Simulation summary

Formula  Space group  Functional  Result
SnB2S4  Cccm  HSE06  computed E_g^dir 2.49 eV; computed energy gap including spin-orbit interaction 2.32 eV; computed E_g^dir (with SOC) 2.45 eV
K3Y3ThTe8  R-3m  r²SCAN+rVV10  computed E_g^dir 1.60 eV; computed energy gap including spin-orbit interaction 1.32 eV
AgZrSi2O7  C2, no. 5  HSE06  computed E_g^dir 2.18 eV
Cs4Ga2S5  P-1, no. 2  HSE06  computed E_g^dir 3.92 eV; computed energy gap including spin-orbit interaction 3.92 eV
YSc3O6  Ia-3  HSE06  computed E_g^dir 5.47 eV; computed energy gap including spin-orbit interaction 5.41 eV
KTaMoO6  P3, no. 143  r²SCAN  computed E_g^dir 3.60 eV; computed energy gap including spin-orbit interaction 3.56 eV
C6H15Cl3N3P3  P-1, no. 2  HSE06  computed E_g^dir 4.18 eV; computed energy gap including spin-orbit interaction 4.18 eV
BaBePH  P3m1  HSE06  computed E_g^dir 2.77 eV; computed energy gap including spin-orbit interaction 2.07 eV